Heusler MnFe2Ge(110) surface, 6.0 Å thick; r2SCAN meta-GGA; calculated electronic band gap 0.00 eV
VCo2NiSi5(11-20) surface (P3m1), 7.5 Å thick; GGA-PBEsol; surface formation energy 2.17 J/m2
SnClBr (Pnma), neutral Br_Cl, 24-atom supercell; DD-r2SCANH; calculated maximum gap around the Fermi energy 3.922 eV; calculated electronic gap between occupied and empty levels 3.922 eV
ScZrFeGe2 (C2/m); r2SCAN meta-GGA; average volume per atom 16.8 Å³ per atom